We ran r²SCAN on UPt₂Si₂ (space group P4/nmm) and found that its G is 57 GPa and its modulus of elasticity is 154 GPa.

When substitutional Na on the Ca site in Ca₃P₂ (space group Ia3̄) is calculated with r2SCAN, against HSE06's band edges, the acceptor ionization energy ΔE_A from the valence band edge is 0.77 eV, the acceptor-related photoluminescence band maximum ħω_max is 1.49 eV and the classical capture barrier height in the configuration coordinate diagram is 1.72 eV.

When a (310) slab of Tm₂InSi₂ (space group P4/mbm) is calculated with r²SCAN, the WF is 3.64 eV.

We ran r²SCAN on a (331) slab of ZnTe (remark: may be polar) and found that its E_surf is 0.47 J/m^2. In the lab, ZnTe (F-43m) shows a surface energy of 0.56 J/m² ((110) face, fracture energy, fracture experiments).

We ran r²SCAN on Nb7SeS (space group C2/m) and found that its net magnetization is 0.00 μ_B/atom.

When a (101) slab of ScNiSi (space group Pnma) is calculated with RPBE (remark: on (101), next to Ni, Sc and Si), the RPBE dissociative adsorption energy of N₂ (adjacent fragments) is -1.01 eV.

We ran HSE on AgScHfSe4 (space group Imma) and found that its formation energy from the elements is -1.40 eV/atom.

We ran GGA-PBEsol on a (202̄5) slab of Sc₁₅VRu₈OsPt₇ (space group R3m) and found that its E_surf is 2.10 J/m^2.

When the (21-30) surface of Co6GeSi (space group P-6m2) is calculated with r²SCAN, the E_surf is 1.71 J/m^2.

We ran r²SCAN on the (101) surface of FePt2 (space group I4/mmm) and found that its WF is 4.56 eV.

We ran r²SCAN on a (001) slab of W₈O₂₅ (space group P4̄) and found that its E_surf is 0.67 J/m^2.

When MgWOsZn (space group F4̄3m) is calculated with r²SCAN, the density ρ is 13.10 g/cm^3, the decomposition energy (negative if stable) is 186 meV/atom and the cohesion energy is 4.74 eV/atom.

When a (011) slab of Ca₂₃HfSn₄O₃₂ (space group Amm2) is calculated with r²SCAN, the E_surf is 0.61 J/m^2.

When a (0001) slab of Ho₆Ni₁₃Ga₃ (space group P3̄m1) (spin-restricted) is calculated with r²SCAN, the E_surf is 1.47 J/m^2.

We ran r²SCAN on Hf₉AlSi₄ (space group Fmmm) and found that its V/N is 18.5 Å^3/atom.

We ran r2SCAN+rVV10 on Li₂Al₂GeTe₆ (space group C2) and found that its formation energy from the elements is -0.59 eV/atom.